DFT results

With vdW-DF2, we obtain for ZnMe2 adsorbed on bare Cu(111) (coverage 1.14 per nm², reacted: split into ZnCH3 (on Cu) and CH3 (on Cu), 1 Zn-C bond opened) a shortest bond from adsorbate C to surface Cu of 2.04 Å.